DFT results

formula & case & method & remark & ¹⁷O quadrupole coupling constant (C_Q) [MHz] \\
\hline
amorphous-phase InGaZnO$_{4}$ & O atom (bonded to 2 Ga and 1 Zn; 2.96 Å from the defect) at an O vacancy holding one H (charge +1; as H on metal; the missing O was bonded to 1 In, 2 Ga and 1 Zn; nearest metals Ga at 1.8 Å, Zn at 2.1 Å, In at 2.3 Å, Ga at 2.3 Å and Ga at 3.4 Å) & HSE06 on r2SCAN geometries & such values missed their lab check; a learned potential made the glass & 6.19 \\